crystal, symmetry, case, theory, remark, ⁶⁹Ga A-tensor eigenvalue of least magnitude [MHz], ⁶⁹Ga principal hyperfine coupling constant (second largest in magnitude) [MHz], gallium-69 hyperfine parameter along the principal axis of strongest coupling [MHz]
wurtzite GaN, P63mc, "In on Ga's site next to Mg on Ga's site, charge 0, spin 1/2, about C1 symmetry, nucleus: Ga with 4 N at 1.91 to 1.96 Å, 1.91 Å from the atom with the most spin, the 2nd highest in isotropic coupling's size of 3 such", HSE06, may not be the lowest state of this charge; the cell is far too small for this state; sensitive to the k-mesh; the isotropic part lacks core polarization, -36.3, -38.9, -39.7
monoclinic Ga2O3, -, "Au dopant on a Ga site, charge -1, spin 1/2, on the Ga site with 6 O at a mean 2.00 Å, about C1 symmetry, nucleus: Ga with 4 O at 1.80 to 1.86 Å, 3.38 Å from the atom with the most spin", HSE06, the isotropic part lacks core polarization, 9.09, 9.71, 15.3